DFT results

crystal, symmetry, functional, compression modulus [GPa]
Rb₃As₉P₂, Pbcn, r2SCAN+rVV10, 14
VOF₄, P2₁/m, r2SCAN+U+rVV10, 17